Relaxed structures from a DFT study of P at the coincidence interface of Rh(111) with two sheets of graphene

They can include metastable forms and reference structures, such as a clean host or a free molecule. Learned potentials proposed many of the starting structures, and made any amorphous part.

A periodic cell (PRh107), relaxed in r2SCAN+rVV10:
108
Lattice="11.362 0 0 0 11.362 0 0 0 11.362" pbc="T T T"
Rh 0.002 -0.001 0
Rh 3.785 0 0
P 7.592 0.013 0.019
Rh 1.894 1.894 0
Rh 0.001 3.788 0.001
Rh 3.786 3.789 -0.001
Rh 7.573 3.788 -0.001
Rh 1.894 5.681 0
Rh 5.68 5.681 0
Rh 9.468 5.68 0
Rh 0 7.571 0.001
Rh 3.786 7.574 -0.001
Rh 7.574 7.574 0
Rh 1.892 9.467 0
Rh 5.697 9.487 -0.001
Rh 9.451 9.484 0
Rh 1.893 0 1.893
Rh 5.695 -0.001 1.877
Rh 9.452 0 1.877
Rh 3.791 1.894 1.893
Rh 7.572 1.877 1.877
Rh 11.359 1.895 1.894
Rh 1.893 3.787 1.896
Rh 5.68 3.784 1.894
Rh 9.468 3.783 1.894
Rh -0.001 5.68 1.896
Rh 3.788 5.68 1.895
Rh 7.574 5.68 1.893
Rh 1.893 7.574 1.895
Rh 5.68 7.577 1.894
Rh 9.469 7.576 1.895
Rh 3.79 9.467 1.894
Rh 7.573 9.484 1.877
Rh 11.359 9.467 1.895
Rh 0.001 0 3.788
Rh 3.786 0 3.789
Rh 7.573 -0.001 3.789
Rh 1.894 1.894 3.787
Rh 5.68 1.894 3.785
Rh 9.467 1.894 3.785
Rh 3.789 3.786 3.787
Rh 7.574 3.789 3.789
Rh 11.36 3.785 3.787
Rh 1.893 5.68 3.788
Rh 5.68 5.681 3.786
Rh 9.468 5.68 3.788
Rh 3.789 7.575 3.787
Rh 7.575 7.572 3.788
Rh 11.36 7.576 3.787
Rh 1.893 9.467 3.787
Rh 5.681 9.467 3.784
Rh 9.468 9.468 3.784
Rh 1.894 0 5.682
Rh 5.68 -0.001 5.681
Rh 9.468 0 5.681
Rh -0.001 1.894 5.682
Rh 3.788 1.894 5.681
Rh 7.574 1.893 5.681
Rh 1.893 3.787 5.681
Rh 5.68 3.787 5.681
Rh 9.469 3.786 5.681
Rh -0.001 5.68 5.681
Rh 3.787 5.681 5.681
Rh 7.574 5.681 5.682
Rh 1.893 7.574 5.681
Rh 5.679 7.574 5.681
Rh 9.469 7.575 5.681
Rh 3.788 9.467 5.68
Rh 7.574 9.468 5.681
Rh 11.361 9.467 5.681
Rh 0 0 7.574
Rh 7.574 -0.001 7.573
Rh 1.893 1.894 7.575
Rh 5.68 1.893 7.578
Rh 9.467 1.894 7.578
Rh 3.788 3.786 7.575
Rh 7.573 3.788 7.575
Rh 11.36 3.786 7.575
Rh 1.893 5.681 7.574
Rh 5.679 5.681 7.574
Rh 9.469 5.68 7.576
Rh 3.788 7.577 7.575
Rh 7.574 7.574 7.575
Rh 11.359 7.575 7.575
Rh 1.892 9.467 7.575
Rh 5.681 9.467 7.577
Rh 9.469 9.468 7.577
Rh 3.787 11.361 7.575
Rh 1.893 -0.001 9.469
Rh 9.451 -0.001 9.485
Rh 3.789 1.894 9.467
Rh 7.573 1.876 9.484
Rh 11.359 1.894 9.468
Rh 1.892 3.787 9.467
Rh 5.678 3.785 9.467
Rh 9.468 3.784 9.468
Rh 3.786 5.681 9.466
Rh 7.574 5.681 9.47
Rh 11.36 5.681 9.467
Rh 1.892 7.574 9.466
Rh 5.68 7.578 9.468
Rh 9.469 7.577 9.469
Rh 3.789 9.466 9.468
Rh 7.574 9.485 9.485
Rh 11.358 9.467 9.469
Rh 5.694 11.361 9.482
Rh 5.697 1.875 11.36
Rh 9.451 1.876 11.361

A periodic cell (PRh108), relaxed in r2SCAN+rVV10:
109
Lattice="11.362 0 0 0 11.362 0 0 0 11.362" pbc="T T T"
Rh 2.135 1.884 0.001
Rh 5.674 1.885 0.001
Rh 9.213 1.886 0
P 11.355 1.885 0.001
Rh 3.811 3.819 0.001
Rh 7.537 3.819 0.001
Rh 11.355 4.027 0.001
Rh 1.927 5.702 0
Rh 5.674 5.68 0.001
Rh 9.421 5.703 0.001
Rh 3.788 7.566 0
Rh 7.56 7.566 0.001
Rh 11.355 7.566 0.001
Rh 1.927 9.429 0
Rh 9.421 9.429 0.001
Rh 5.674 9.452 0.001
Rh 11.355 11.105 0.001
Rh 3.811 11.312 0.001
Rh 7.537 11.313 0
Rh 3.811 1.885 1.934
Rh 7.538 1.885 1.935
Rh 1.909 3.801 1.916
Rh 5.674 3.788 1.903
Rh 9.439 3.8 1.917
Rh 3.79 5.681 1.902
Rh 7.558 5.682 1.903
Rh 11.355 5.702 1.935
Rh 1.896 7.565 1.903
Rh 5.674 7.565 1.895
Rh 9.453 7.566 1.903
Rh 3.79 9.45 1.902
Rh 7.558 9.45 1.902
Rh 11.355 9.429 1.935
Rh 1.909 11.331 1.917
Rh 5.674 11.345 1.903
Rh 9.439 11.331 1.916
Rh 11.356 1.885 2.142
Rh 1.927 1.885 3.819
Rh 5.674 1.885 3.796
Rh 9.421 1.885 3.818
Rh 3.79 3.786 3.797
Rh 7.559 3.786 3.798
Rh 11.355 3.819 3.819
Rh 1.894 5.681 3.797
Rh 5.674 5.676 3.791
Rh 9.453 5.682 3.798
Rh 3.784 7.565 3.792
Rh 7.564 7.566 3.792
Rh 11.355 7.566 3.796
Rh 1.894 9.45 3.798
Rh 5.674 9.455 3.791
Rh 9.454 9.45 3.797
Rh 3.789 11.346 3.797
Rh 7.558 11.346 3.797
Rh 11.355 11.313 3.819
Rh 3.788 1.885 5.682
Rh 7.56 1.884 5.682
Rh 11.355 1.885 5.682
Rh 1.895 3.787 5.682
Rh 5.674 3.781 5.682
Rh 9.453 3.787 5.682
Rh 3.784 5.676 5.682
Rh 7.564 5.676 5.682
Rh 11.356 5.679 5.682
Rh 1.888 7.565 5.682
Rh 5.674 7.566 5.682
Rh 9.46 7.567 5.682
Rh 3.784 9.455 5.681
Rh 7.564 9.456 5.682
Rh 11.354 9.452 5.682
Rh 1.895 11.345 5.682
Rh 9.453 11.344 5.682
Rh 5.674 11.351 5.682
Rh 1.927 1.885 7.545
Rh 9.421 1.885 7.545
Rh 11.355 3.819 7.545
Rh 11.355 11.312 7.545
Rh 5.674 1.885 7.567
Rh 3.79 3.786 7.566
Rh 7.559 3.786 7.566
Rh 1.894 5.682 7.566
Rh 5.674 5.676 7.572
Rh 9.454 5.682 7.566
Rh 3.784 7.565 7.571
Rh 7.564 7.567 7.572
Rh 11.355 7.566 7.567
Rh 1.895 9.449 7.565
Rh 5.674 9.456 7.572
Rh 9.454 9.45 7.566
Rh 3.79 11.345 7.565
Rh 7.558 11.346 7.566
Rh 11.354 1.885 9.221
Rh 3.81 1.885 9.428
Rh 7.537 1.885 9.429
Rh 1.909 3.801 9.447
Rh 9.439 3.801 9.446
Rh 11.355 5.703 9.429
Rh 11.355 9.429 9.429
Rh 1.909 11.331 9.446
Rh 9.439 11.331 9.447
Rh 5.674 3.787 9.46
Rh 3.79 5.682 9.461
Rh 7.558 5.682 9.461
Rh 1.895 7.566 9.461
Rh 5.674 7.566 9.468
Rh 9.452 7.566 9.46
Rh 3.79 9.45 9.461
Rh 7.558 9.45 9.462
Rh 5.674 11.344 9.46

A periodic cell (C64PRh90), relaxed in r2SCAN+rVV10 with the first 45 atoms held:
155
Lattice="9.3746 2.3196 0 -6.6962 6.9589 0 0 0 22.1977" pbc="T T T"
C -3.356 3.497 15.655
C 5.347 3.485 15.655
C 4 3.873 15.656
C 6.356 4.457 15.656
C 3.663 5.233 15.655
C 4.673 6.205 15.656
C 5.68 2.144 15.91
C 3.005 2.914 15.913
C 7.684 4.075 15.913
C -2.361 4.456 15.91
C 2.336 5.615 15.91
C 4.34 7.546 15.913
C 4.676 1.186 16.094
C 3.344 1.572 16.113
C 7.012 1.767 16.105
C -0.698 2.72 16.113
C 8.012 2.727 16.094
C 1.674 3.304 16.094
C -1.03 4.066 16.094
C 1.343 4.65 16.105
C -2.7 5.798 16.105
C -4.032 6.185 16.094
C 2.008 6.963 16.094
C 3.008 7.923 16.113
C 2.346 0.584 16.37
C 0.992 0.979 16.419
C 0.657 2.349 16.37
C 9.347 2.323 16.37
C -0.012 5.023 16.354
C -0.347 6.391 16.391
C -1.7 6.785 16.354
C 0.67 7.366 16.354
Rh 0.968 2.531 18.628
Rh 9.034 2.502 18.628
Rh -0.329 4.842 18.623
Rh -4.348 7.182 18.628
Rh -1.699 7.15 18.623
Rh 0.985 7.182 18.623
Rh -1.703 2.513 18.7
Rh 3.668 2.546 18.7
Rh 6.334 2.536 18.697
Rh -3.027 4.827 18.697
Rh 5.01 4.845 18.724
Rh 2.348 4.853 18.697
Rh 3.69 7.157 18.7
Rh 0.996 0.979 0.812
Rh 3.678 0.978 0.803
Rh -3.026 3.3 0.805
Rh -0.347 3.305 0.809
Rh 2.334 3.301 0.807
Rh 5.013 3.301 0.805
Rh 7.689 3.301 0.807
Rh -4.365 5.615 0.811
Rh -1.687 5.619 0.803
Rh 0.992 5.619 0.803
Rh 3.671 5.617 0.804
Rh -0.346 7.939 0.799
Rh 2.328 7.937 0.808
Rh -1.686 2.527 3.004
Rh 0.992 2.528 3.006
Rh 3.67 2.528 3.002
Rh 6.352 2.526 2.997
Rh 9.029 2.529 3.004
Rh -3.022 4.849 3.001
Rh -0.348 4.846 3.006
Rh 2.327 4.843 2.999
Rh 5.011 4.846 2.996
Rh -4.364 7.169 3.003
Rh -1.683 7.169 2.998
Rh 0.992 7.166 2.999
Rh 3.673 7.168 3.002
Rh -0.346 1.741 5.183
Rh 2.331 1.759 5.2
Rh 5.009 1.755 5.198
Rh -1.686 4.073 5.202
Rh 0.995 4.077 5.201
Rh 3.672 4.08 5.2
Rh 6.351 4.074 5.199
Rh -5.703 6.394 5.204
Rh -3.037 6.401 5.177
Rh -0.347 6.396 5.2
Rh 2.346 6.402 5.177
Rh 5.015 6.394 5.2
Rh 0.991 8.71 5.198
Rh 0.996 0.983 7.363
Rh 3.676 0.974 7.362
Rh -3.036 3.298 7.372
Rh -0.344 3.308 7.381
Rh 2.344 3.292 7.368
Rh 5.012 3.304 7.374
Rh 7.696 3.311 7.364
Rh -4.365 5.619 7.367
Rh -1.682 5.617 7.378
Rh 0.992 5.617 7.379
Rh 3.664 5.621 7.367
Rh 2.33 7.943 7.364
Rh -0.343 7.956 7.367
P -0.346 4.872 9.272
Rh 0.986 2.521 9.529
Rh 3.682 2.514 9.526
Rh 6.37 2.538 9.524
Rh 9.028 2.527 9.513
Rh -1.682 2.567 9.537
Rh 2.3 4.821 9.535
Rh -3.029 4.863 9.531
Rh 5 4.85 9.542
Rh -4.356 7.18 9.514
Rh -1.655 7.158 9.524
Rh 0.997 7.158 9.525
Rh 3.667 7.162 9.518
C -3.348 3.499 12.531
C 5.354 3.493 12.538
C 5.019 4.85 12.465
C 3.677 5.239 12.53
C -1.676 1.756 12.62
C 4.349 2.527 12.614
C 3.009 2.916 12.617
C -2.009 3.112 12.603
C 6.692 3.107 12.613
C 2.672 4.272 12.597
C -3.683 4.851 12.609
C -5.025 5.238 12.622
C 3.342 6.592 12.606
C -0.004 0.017 12.713
C 2.341 0.597 12.712
C 4.684 1.177 12.742
C -0.339 1.371 12.697
C 7.026 1.757 12.741
C 2.007 1.951 12.694
C 0.667 2.338 12.701
C 0.332 3.692 12.736
C -1.007 4.077 12.731
C 1.336 4.659 12.72
C -2.68 5.815 12.738
C -5.36 6.589 12.7
C 2.005 6.977 12.73
C 1.67 8.329 12.75
C -1.342 5.428 12.793
C 1.001 6.01 12.783
C -0.338 6.396 12.842
C -3.016 7.168 12.752
C -0.674 7.75 12.799
Rh 2.324 1.747 20.844
Rh 5.012 1.739 20.834
Rh -0.338 1.751 20.842
Rh -1.674 4.081 20.835
Rh 0.987 4.061 20.825
Rh 3.662 4.065 20.843
Rh 6.362 4.067 20.843
Rh -5.706 6.401 20.846
Rh -3.033 6.402 20.823
Rh -0.347 6.392 20.826
Rh 2.319 6.397 20.832
Rh 5.009 6.405 20.843
Rh 1.006 8.712 20.825

A periodic cell (C64PRh90), relaxed in r2SCAN+rVV10 with the first 45 atoms held:
155
Lattice="9.3746 2.3196 0 -6.6962 6.9589 0 0 0 22.1977" pbc="T T T"
C -3.356 3.497 15.655
C 5.347 3.485 15.655
C 4 3.873 15.656
C 6.356 4.457 15.656
C 3.663 5.233 15.655
C 4.673 6.205 15.656
C 5.68 2.144 15.91
C 3.005 2.914 15.913
C 7.684 4.075 15.913
C -2.361 4.456 15.91
C 2.336 5.615 15.91
C 4.34 7.546 15.913
C 4.676 1.186 16.094
C 3.344 1.572 16.113
C 7.012 1.767 16.105
C -0.698 2.72 16.113
C 8.012 2.727 16.094
C 1.674 3.304 16.094
C -1.03 4.066 16.094
C 1.343 4.65 16.105
C -2.7 5.798 16.105
C -4.032 6.185 16.094
C 2.008 6.963 16.094
C 3.008 7.923 16.113
C 2.346 0.584 16.37
C 0.992 0.979 16.419
C 0.657 2.349 16.37
C 9.347 2.323 16.37
C -0.012 5.023 16.354
C -0.347 6.391 16.391
C -1.7 6.785 16.354
C 0.67 7.366 16.354
Rh 0.968 2.531 18.628
Rh 9.034 2.502 18.628
Rh -0.329 4.842 18.623
Rh -4.348 7.182 18.628
Rh -1.699 7.15 18.623
Rh 0.985 7.182 18.623
Rh -1.703 2.513 18.7
Rh 3.668 2.546 18.7
Rh 6.334 2.536 18.697
Rh -3.027 4.827 18.697
Rh 5.01 4.845 18.724
Rh 2.348 4.853 18.697
Rh 3.69 7.157 18.7
Rh 0.994 0.98 0.811
Rh 3.679 0.98 0.804
Rh -3.029 3.298 0.808
Rh -0.349 3.305 0.808
Rh 2.334 3.301 0.811
Rh 5.012 3.301 0.804
Rh 7.688 3.299 0.807
Rh -4.361 5.617 0.812
Rh -1.685 5.619 0.798
Rh 0.992 5.618 0.799
Rh 3.671 5.62 0.808
Rh -0.345 7.938 0.8
Rh 2.33 7.934 0.804
Rh -1.681 2.522 3.003
Rh 0.992 2.525 3.012
Rh 3.668 2.525 3.003
Rh 6.353 2.524 2.997
Rh 9.029 2.528 3.004
Rh -0.345 4.846 2.998
Rh 2.326 4.845 2.999
Rh 5.011 4.846 2.997
Rh -3.022 4.851 2.998
Rh -4.364 7.171 3.005
Rh -1.685 7.169 2.997
Rh 0.994 7.166 2.997
Rh 3.671 7.17 3.003
Rh -0.348 1.753 5.202
Rh 2.335 1.757 5.204
Rh 5.011 1.759 5.199
Rh -1.7 4.082 5.177
Rh 0.992 4.077 5.2
Rh 3.685 4.084 5.179
Rh 6.353 4.076 5.199
Rh -5.701 6.379 5.182
Rh -3.025 6.396 5.198
Rh -0.348 6.392 5.198
Rh 2.332 6.39 5.198
Rh 5.011 6.394 5.204
Rh 0.995 8.711 5.196
Rh 0.995 0.987 7.376
Rh 3.682 0.973 7.366
Rh -3.024 3.3 7.371
Rh -0.341 3.299 7.373
Rh 2.331 3.294 7.382
Rh 5.006 3.306 7.365
Rh 7.68 3.299 7.366
Rh -4.364 5.624 7.369
Rh -1.684 5.612 7.362
Rh 0.999 5.632 7.367
Rh 3.67 5.62 7.372
Rh -0.344 7.943 7.368
Rh 2.338 7.946 7.36
P 0.975 2.542 9.27
Rh -1.671 2.534 9.534
Rh 3.675 2.506 9.533
Rh 6.351 2.528 9.523
Rh 9.027 2.545 9.527
Rh -0.332 4.846 9.522
Rh 2.321 4.822 9.535
Rh 5.013 4.842 9.532
Rh -3.02 4.866 9.517
Rh -4.372 7.188 9.532
Rh -1.672 7.159 9.517
Rh 1.006 7.171 9.517
Rh 3.662 7.171 9.52
C 5.326 3.468 12.537
C 4.991 4.826 12.469
C 3.648 5.214 12.533
C 5.999 5.795 12.539
C 4.321 2.502 12.611
C 2.98 2.892 12.624
C -2.037 3.088 12.617
C 6.665 3.082 12.613
C 7.671 4.052 12.626
C 2.644 4.247 12.608
C -3.711 4.827 12.612
C 3.314 6.567 12.609
C 4.321 7.533 12.62
C 2.313 0.573 12.713
C 4.656 1.153 12.744
C -0.366 1.347 12.709
C 6.998 1.733 12.745
C 1.977 1.927 12.711
C 0.639 2.314 12.735
C 9.343 2.312 12.713
C -1.035 4.053 12.748
C 1.309 4.634 12.741
C -2.708 5.79 12.743
C -5.388 6.564 12.699
C 1.977 6.952 12.738
C 0.305 3.666 12.764
C -1.37 5.405 12.808
C 0.974 5.986 12.804
C -3.043 7.144 12.753
C -0.702 7.726 12.808
C 1.641 8.305 12.751
C -0.366 6.372 12.862
Rh 2.325 1.747 20.845
Rh 5.013 1.739 20.833
Rh -0.337 1.75 20.845
Rh -1.674 4.08 20.832
Rh 0.988 4.059 20.825
Rh 3.662 4.064 20.841
Rh 6.362 4.069 20.843
Rh -5.705 6.402 20.843
Rh -3.034 6.403 20.825
Rh -0.348 6.393 20.824
Rh 2.32 6.397 20.834
Rh 5.008 6.404 20.845
Rh 1.007 8.712 20.824

A periodic cell (C64PRh90), relaxed in r2SCAN+rVV10 with the first 45 atoms held:
155
Lattice="9.3746 2.3196 0 -6.6962 6.9589 0 0 0 22.1977" pbc="T T T"
C -3.356 3.497 15.655
C 5.347 3.485 15.655
C 4 3.873 15.656
C 6.356 4.457 15.656
C 3.663 5.233 15.655
C 4.673 6.205 15.656
C 5.68 2.144 15.91
C 3.005 2.914 15.913
C 7.684 4.075 15.913
C -2.361 4.456 15.91
C 2.336 5.615 15.91
C 4.34 7.546 15.913
C 4.676 1.186 16.094
C 3.344 1.572 16.113
C 7.012 1.767 16.105
C -0.698 2.72 16.113
C 8.012 2.727 16.094
C 1.674 3.304 16.094
C -1.03 4.066 16.094
C 1.343 4.65 16.105
C -2.7 5.798 16.105
C -4.032 6.185 16.094
C 2.008 6.963 16.094
C 3.008 7.923 16.113
C 2.346 0.584 16.37
C 0.992 0.979 16.419
C 0.657 2.349 16.37
C 9.347 2.323 16.37
C -0.012 5.023 16.354
C -0.347 6.391 16.391
C -1.7 6.785 16.354
C 0.67 7.366 16.354
Rh 0.968 2.531 18.628
Rh 9.034 2.502 18.628
Rh -0.329 4.842 18.623
Rh -4.348 7.182 18.628
Rh -1.699 7.15 18.623
Rh 0.985 7.182 18.623
Rh -1.703 2.513 18.7
Rh 3.668 2.546 18.7
Rh 6.334 2.536 18.697
Rh -3.027 4.827 18.697
Rh 5.01 4.845 18.724
Rh 2.348 4.853 18.697
Rh 3.69 7.157 18.7
Rh 0.992 0.981 0.806
Rh 3.679 0.98 0.808
Rh -3.029 3.302 0.804
Rh -0.349 3.305 0.804
Rh 2.333 3.301 0.811
Rh 5.012 3.303 0.805
Rh 7.687 3.301 0.808
Rh -4.366 5.622 0.811
Rh -1.689 5.618 0.802
Rh 0.991 5.618 0.803
Rh 3.67 5.618 0.808
Rh -0.346 7.939 0.799
Rh 2.327 7.935 0.804
Rh -1.687 2.525 3.002
Rh 0.988 2.528 3.004
Rh 3.667 2.531 3.005
Rh 6.352 2.526 2.998
Rh 9.028 2.529 3.002
Rh -0.348 4.845 2.998
Rh 2.327 4.847 3.007
Rh 5.008 4.845 2.997
Rh -3.026 4.851 2.998
Rh -4.369 7.17 3.003
Rh -1.687 7.171 2.996
Rh 0.996 7.168 2.998
Rh 3.668 7.169 3.003
Rh 2.331 1.743 5.181
Rh -0.348 1.755 5.198
Rh 5.005 1.76 5.2
Rh -1.687 4.077 5.198
Rh 0.989 4.076 5.197
Rh 3.672 4.078 5.204
Rh 6.345 4.079 5.201
Rh -5.706 6.391 5.199
Rh -3.027 6.396 5.2
Rh -0.365 6.404 5.173
Rh 2.33 6.397 5.2
Rh 5.019 6.402 5.182
Rh 0.987 8.712 5.198
Rh 0.996 0.99 7.358
Rh 3.671 0.986 7.367
Rh -3.038 3.305 7.368
Rh -0.36 3.298 7.362
Rh 2.333 3.307 7.378
Rh 5.019 3.297 7.376
Rh 7.687 3.304 7.369
Rh -4.369 5.625 7.367
Rh -1.69 5.621 7.364
Rh 0.992 5.622 7.366
Rh 3.664 5.618 7.393
Rh -0.343 7.936 7.364
Rh 2.335 7.955 7.366
P 2.276 4.853 9.26
Rh -1.697 2.535 9.525
Rh 3.666 2.53 9.537
Rh 6.366 2.515 9.526
Rh 9.038 2.538 9.519
Rh 0.981 2.555 9.525
Rh -3.026 4.855 9.515
Rh -0.35 4.855 9.521
Rh 1.026 7.146 9.526
Rh -4.373 7.18 9.515
Rh -1.674 7.179 9.511
Rh 3.68 7.172 9.537
Rh 4.993 4.832 9.556
C 5.353 3.412 12.543
C 5.017 4.769 12.468
C 3.674 5.156 12.546
C 6.026 5.738 12.529
C 4.348 2.446 12.618
C 3.008 2.837 12.637
C -2.01 3.031 12.611
C 6.691 3.026 12.619
C 7.697 3.995 12.632
C 2.673 4.191 12.64
C -3.684 4.771 12.596
C 3.34 6.51 12.599
C 4.348 7.477 12.601
C -0.34 1.29 12.709
C 2.005 1.87 12.708
C 0.666 2.257 12.726
C -1.008 3.996 12.74
C -2.682 5.734 12.727
C -5.362 6.508 12.686
C 2.004 6.895 12.727
C -3.017 7.087 12.741
C -4.356 7.475 12.704
C -2.013 8.054 12.737
C 1.668 8.248 12.745
C 0.328 8.635 12.743
C 2.673 9.215 12.71
C 0.332 3.611 12.763
C 1.337 4.577 12.756
C -1.344 5.348 12.796
C 1.001 5.929 12.798
C -0.339 6.315 12.85
C -0.675 7.668 12.799
Rh -0.339 1.75 20.843
Rh 2.325 1.748 20.842
Rh 5.011 1.74 20.834
Rh -1.675 4.082 20.834
Rh 0.987 4.061 20.826
Rh 3.66 4.065 20.844
Rh 6.361 4.069 20.842
Rh -5.706 6.401 20.844
Rh -3.034 6.403 20.826
Rh -0.347 6.392 20.823
Rh 2.319 6.397 20.835
Rh 5.007 6.405 20.841
Rh 1.005 8.713 20.824

A periodic cell (C64PRh90), relaxed in r2SCAN+rVV10 with the first 45 atoms held:
155
Lattice="9.3746 2.3196 0 -6.6962 6.9589 0 0 0 22.1977" pbc="T T T"
C -3.356 3.497 15.655
C 5.347 3.485 15.655
C 4 3.873 15.656
C 6.356 4.457 15.656
C 3.663 5.233 15.655
C 4.673 6.205 15.656
C 5.68 2.144 15.91
C 3.005 2.914 15.913
C 7.684 4.075 15.913
C -2.361 4.456 15.91
C 2.336 5.615 15.91
C 4.34 7.546 15.913
C 4.676 1.186 16.094
C 3.344 1.572 16.113
C 7.012 1.767 16.105
C -0.698 2.72 16.113
C 8.012 2.727 16.094
C 1.674 3.304 16.094
C -1.03 4.066 16.094
C 1.343 4.65 16.105
C -2.7 5.798 16.105
C -4.032 6.185 16.094
C 2.008 6.963 16.094
C 3.008 7.923 16.113
C 2.346 0.584 16.37
C 0.992 0.979 16.419
C 0.657 2.349 16.37
C 9.347 2.323 16.37
C -0.012 5.023 16.354
C -0.347 6.391 16.391
C -1.7 6.785 16.354
C 0.67 7.366 16.354
Rh 0.968 2.531 18.628
Rh 9.034 2.502 18.628
Rh -0.329 4.842 18.623
Rh -4.348 7.182 18.628
Rh -1.699 7.15 18.623
Rh 0.985 7.182 18.623
Rh -1.703 2.513 18.7
Rh 3.668 2.546 18.7
Rh 6.334 2.536 18.697
Rh -3.027 4.827 18.697
Rh 5.01 4.845 18.724
Rh 2.348 4.853 18.697
Rh 3.69 7.157 18.7
Rh 0.992 0.978 0.807
Rh 3.677 0.977 0.808
Rh -3.03 3.302 0.809
Rh -0.352 3.302 0.807
Rh 2.332 3.298 0.811
Rh 5.011 3.3 0.809
Rh 7.686 3.298 0.806
Rh -4.364 5.617 0.806
Rh -1.685 5.618 0.803
Rh 0.992 5.616 0.799
Rh 3.669 5.615 0.804
Rh -0.346 7.938 0.799
Rh 2.327 7.932 0.805
Rh -1.686 2.521 3.001
Rh 0.992 2.521 3.004
Rh 3.667 2.525 3.011
Rh 6.35 2.52 2.998
Rh 9.029 2.524 3.002
Rh -3.028 4.849 2.998
Rh -0.348 4.844 2.997
Rh 2.329 4.844 2.999
Rh 5.006 4.843 2.998
Rh -4.369 7.168 3.003
Rh -1.687 7.169 3
Rh 0.994 7.163 2.997
Rh 3.67 7.167 3.001
Rh -0.347 1.753 5.199
Rh 2.329 1.752 5.201
Rh 5.011 1.753 5.201
Rh -1.69 4.071 5.202
Rh 0.976 4.08 5.177
Rh 3.669 4.074 5.203
Rh 6.358 4.079 5.179
Rh -5.703 6.388 5.198
Rh -3.025 6.374 5.175
Rh -0.351 6.393 5.199
Rh 2.329 6.388 5.199
Rh 5.007 6.385 5.199
Rh 0.989 8.713 5.197
Rh 0.978 0.975 7.361
Rh 3.668 0.979 7.369
Rh -3.033 3.299 7.373
Rh -0.35 3.298 7.362
Rh 2.334 3.292 7.378
Rh 5.003 3.296 7.387
Rh 7.68 3.302 7.361
Rh -4.364 5.624 7.362
Rh -1.689 5.62 7.367
Rh 0.997 5.607 7.365
Rh 3.673 5.627 7.374
Rh -0.337 7.93 7.367
Rh 2.331 7.936 7.366
P 3.67 2.508 9.26
Rh -1.685 2.52 9.518
Rh 0.973 2.529 9.527
Rh 6.353 2.506 9.529
Rh 9.02 2.52 9.518
Rh 2.348 4.818 9.537
Rh -3.037 4.862 9.517
Rh -0.351 4.853 9.51
Rh 0.999 7.144 9.517
Rh -4.371 7.205 9.528
Rh -1.693 7.184 9.526
Rh 3.673 7.175 9.528
Rh 5.012 4.839 9.556
C -3.357 3.495 12.527
C 5.343 3.487 12.547
C 5.009 4.844 12.462
C 3.666 5.234 12.529
C -1.686 1.752 12.623
C 4.339 2.524 12.64
C 3.001 2.912 12.647
C -2.019 3.107 12.61
C 6.683 3.102 12.617
C 2.663 4.267 12.616
C -3.692 4.847 12.599
C -5.035 5.234 12.61
C 3.332 6.588 12.601
C 2.332 0.593 12.707
C -0.348 1.367 12.7
C 7.016 1.753 12.749
C 1.998 1.947 12.706
C 0.657 2.334 12.713
C 9.361 2.332 12.711
C -1.017 4.072 12.741
C 1.327 4.654 12.742
C -2.69 5.81 12.733
C -5.37 6.584 12.691
C 1.996 6.972 12.737
C -3.025 7.164 12.748
C 4.674 1.174 12.75
C 0.322 3.687 12.756
C -1.352 5.424 12.801
C 0.992 6.006 12.802
C -0.683 7.745 12.809
C 1.66 8.325 12.753
C -0.348 6.392 12.857
Rh -0.339 1.75 20.843
Rh 2.325 1.746 20.845
Rh 5.011 1.738 20.835
Rh -1.676 4.08 20.836
Rh 0.987 4.059 20.822
Rh 3.661 4.062 20.844
Rh 6.36 4.067 20.841
Rh -5.707 6.4 20.844
Rh -3.034 6.402 20.823
Rh -0.348 6.392 20.825
Rh 2.317 6.396 20.833
Rh 5.008 6.403 20.843
Rh 1.006 8.713 20.824
